compound & space group & system & method & remark & result \\
\hline
Hf$_{2}$Al$_{2}$C$_{3}$ & C2/m & at the lattice parameters of Hf$_{2}$V$_{2}$C$_{3}$ & DFT-PBEsol & - & density of states N(E) averaged over approximately E$_{F}$ ± 0.2 eV 0.271 states/eV per atom \\
D022 niobium trialuminide & I4/mmm & - & DFT-PBEsol & - & density of states N(E) averaged over approximately E$_{F}$ ± 0.2 eV 0.157 states/eV per atom; Fermi-surface average of v$_{F}$ 2.952 10⁵ m/s \\
Ti$_{2}$SbBi & R$\bar{3}$m & - & DFT-PBEsol & - & density of states N(E) averaged over approximately E$_{F}$ ± 0.2 eV 0.854 states/eV per atom; Fermi-surface average of v$_{F}$ 2.431 10⁵ m/s; modulus of rigidity (Hill average) 38.79 GPa; E$_{VRH}$ 101.7 GPa; elastic stiffness coefficient c$_{11}$ 136.7 GPa; elastic stiffness coefficient c$_{12}$ 56.66 GPa \\
ε-plutonium & Im$\bar{3}$m & - & vdW-DF-cx & not the ground state & density of states N(E) averaged over approximately E$_{F}$ ± 0.2 eV 5.609 states/eV per atom; Fermi-surface average of v$_{F}$ 1.555 10⁵ m/s; spin polarization ratio near the Fermi energy 79.90 %; largest local magnetic moment (spin contribution) 5.392 μB \\
Mn$_{2}$CrSiS$_{6}$ & R3 & - & DFT (r2SCAN) & - & density of states N(E) averaged over approximately E$_{F}$ ± 0.2 eV 0.299 states/eV per atom; spin polarization ratio near the Fermi energy 92.91 %; largest local magnetic moment (spin contribution) 4.199 μB \\
Y2Mn2Ga2B & C2/m & +1% biaxial strain in the (100) plane, other dimensions held & DFT-PBEsol & - & density of states N(E) averaged over approximately E$_{F}$ ± 0.2 eV 0.625 states/eV per atom; total energy per atom referenced to zero strain 2.683 meV/atom; average in-plane stress (tensile positive) 2.521 GPa \\
Cu$_{5}$Au$_{2}$Al & I4/mmm & - & DFT-PBEsol & - & density of states N(E) averaged over approximately E$_{F}$ ± 0.2 eV 0.292 states/eV per atom; elastic stiffness coefficient c$_{11}$ 257.2 GPa; elastic stiffness coefficient c$_{12}$ 62.47 GPa; elastic stiffness coefficient c$_{13}$ 156.1 GPa; elastic stiffness coefficient c$_{33}$ 193.4 GPa; elastic stiffness coefficient c$_{44}$ 90.88 GPa \\
Cd2NF & I41/amd & - & r2SCAN+D3(BJ) & - & density of states N(E) averaged over approximately E$_{F}$ ± 0.2 eV 0.091 states/eV per atom \\
SbBPAs & R3m & - & r2SCAN+rVV10 & - & density of states N(E) averaged over approximately E$_{F}$ ± 0.2 eV 0.217 states/eV per atom; Fermi-surface average of v$_{F}$ 13.49 10⁵ m/s \\
WIr$_{2}$ & C2/m & - & DFT (LDA) & - & density of states N(E) averaged over approximately E$_{F}$ ± 0.2 eV 0.798 states/eV per atom \\
Sr$_{2}$ZnAg$_{4}$Ga$_{3}$ & P$\bar{4}$m2 & at the lattice parameters of Sr$_{2}$MgAg$_{4}$Ga$_{3}$ & DFT-PBEsol & - & density of states N(E) averaged over approximately E$_{F}$ ± 0.2 eV 0.528 states/eV per atom \\
NaSrSnBiO6 & F-43m & - & MS0 & doubtful & density of states N(E) averaged over approximately E$_{F}$ ± 0.2 eV 0.222 states/eV per atom \\